Computed values

At the PBEsol level, BaCd2Se3 [Cmmm, #65] (pressure: 2 GPa) shows an a-axis length of 5.350 angstrom, a unit-cell edge length b of 15.67 angstrom, a lattice parameter c of 4.097 angstrom, a density of 5.793 g/cc, a mean nearest-neighbor separation of 2.722 angstrom and a d_avg (Se site to first-shell neighbours) of 2.646 angstrom.
According to r²SCAN, AuCuSnBi [P3m1, #156] (remark: doubtful) has a ⟨vF⟩ of 8.250 10⁵ m/s.
According to MACE-MPA-0 (machine-learned potential), HfTiSiGeO8 [I-4m2, #119] has an average volume per atom of 11 Å³ per atom.
According to rigid-ion Morse (force field), MgZn4O5 [I-4m2, #119] has an average volume per atom of 12 Å³ per atom.